θ-Al2O3, Hf(Al), on the Al site with 6 O neighbours at a mean 1.93 Å, net spin 0 μB at charge +1 and 1 μB at charge 0; HSE06 (remark: from an extrapolated curve; such values missed their lab check); relaxation energy (charge 0, from the geometry of charge +1): 1.35 eV; Huang Rhys factor (charge 0, from the geometry of charge +1): 32
4H-SiC, H(i)-Sc(Si), on the quasi-cubic site of Si, net spin 1 μB at charge -1 and 0 μB at charge -2, in a metastable form at charge -1; HISS (remark: one charge is never the lowest (negative U); such values missed their lab check); relaxation energy (charge -1, from the geometry of charge -2): 0.56 eV; Huang Rhys factor (charge -1, from the geometry of charge -2): 12; effective phonon energy (charge -1, along the -1/-2 configuration coordinate): 42 meV; relaxation energy (charge -2, from the geometry of charge -1): 1.15 eV; Huang Rhys factor (charge -2, from the geometry of charge -1): 18; effective phonon energy (charge -2, along the -1/-2 configuration coordinate): 62 meV
diamond cubic Si, V(Si)-Zn(Si), net spin 1 μB at charge -1 and 2 μB at charge -2, in a metastable form at charge -2; r2SCAN (remark: it has rearranged away from the named sites; the spin is unsure; one charge would lose its carrier to a band; from an extrapolated curve; such values missed their lab check); relaxation energy (charge -1, from the geometry of charge -2): 0.02 eV; Huang Rhys factor (charge -1, from the geometry of charge -2): 0.73